| Crystal | Symmetry | System | Theory | Remark | Result |
|---|---|---|---|---|---|
| VB3 | C2/m | - | DFT (r2SCAN) | - | bulk modulus 275 GPa |
| Ga1 Ni1 Pt3 | Cmcm, orthorhombic | (010) facet | RPA, on RPBE's structures | - | adsorption energy of H in the RPA -0.56 eV |
| Cs2 F6 Nb1 | P-3m1, trigonal | - | DFT (r2SCAN) | the magnetic order is undecided | magnetic moment 0.00 μB per atom |
| Bi5 S7 | C2/m, monoclinic | face: (2 0 -1) | a learned potential, on slabs that it relaxed and DFT didn't | - | mean surface energy of the equilibrium shape, from slabs that a learned potential relaxed and DFT didn't 0.39 J/m²; share of the equilibrium shape on its main form of face, from slabs that a learned potential relaxed and DFT didn't 22 %; flatness of the equilibrium shape, from slabs that a learned potential relaxed and DFT didn't 1.226; elongation of the equilibrium shape, from slabs that a learned potential relaxed and DFT didn't 1.06; sphericity of the equilibrium shape, from slabs that a learned potential relaxed and DFT didn't 0.94; share of the equilibrium shape on {20−1}, from slabs that a learned potential relaxed and DFT didn't 1 % |
| C2 In1 V5 | Immm, orthorhombic | - | DFT (r2SCAN) | - | magnetic moment 0.00 μB per atom |
| ordered Hg0.25Zn0.75Se | P-43m, cubic | - | hybrid DFT (HSE06) | - | calculated least direct gap 1.66 eV |
| Ir2Al3 | P-3m1 | (02-21) surface | DFT (r2SCAN) | - | surface energy 1.74 J/m² |
| Cd1 Ga1 Sb1 Te1 | Pmn2_1, orthorhombic | - | DD-RSH-CAM with spin-orbit coupling | - | calculated excess of the least direct gap over the band gap by DD-RSH-CAM 0.00 eV |
| B1 O4 V1 | I-4, tetragonal | - | the study of doping limits (r2SCAN, against HSE06's band edges) | - | n-type doping limit below the conduction-band bottom 0.38 eV |
| luzonite-type In3GaAs4 | P-43m | interstitial H | a hydrogen-like model (on r2SCAN+rVV10's band mass) | a hydrogen-like estimate | defect's deepest level, from the nearer band edge 0.00 eV; defect's donor level, below the conduction-band bottom 0.00 eV |
| ordered MgTe0.25Se0.75 | P-43m, cubic | - | hybrid DFT (HSE06) | - | calculated least direct gap 3.02 eV; calculated band gap with spin-orbit coupling 2.82 eV; density 3.41 g/cm³; energy above competing phases 21 meV/atom |
| Cd2ZnTe2Se | Cmc21 | - | r2SCAN+rVV10 | - | formation energy -0.59 eV per atom |
| rhodium diantimonide | P2_1/c, monoclinic | H in an interstitial position | r2SCAN, against HSE06's band edges | - | formation energy of interstitial H⁺ at the valence-band top 1.31 eV |
| Ba7 O32 W8 Zn1 | I-4, tetragonal | no spin | B3LYP | - | calculated band gap 5.87 eV |
| cation-ordered orthorhombic zinc titanium nitride | - | - | G0W0 with spin-orbit coupling | - | calculated band gap 3.61 eV |
| pavonite (AgBi3S5) | - | (11-1) facet | DFT (r2SCAN) | - | surface energy 0.34 J/m² |